HSE06 ΔSCF on r2SCAN+rVV10 geometries gives a surface Hf atom (bonded to 5 F and 4 O; 2.1 Å below the surface's top heavy atom; one of 3 alike) of fluorinated m-HfO₂(-111) slab with 18.3 F atoms per nm² of surface (remark: its lab check passed, but had no case like this; the surface is metastable, as it has a lower form; less sure for a transition metal in a compound) a Hf 4f7/2 core-level shift with respect to the substrate line of 1.40 eV.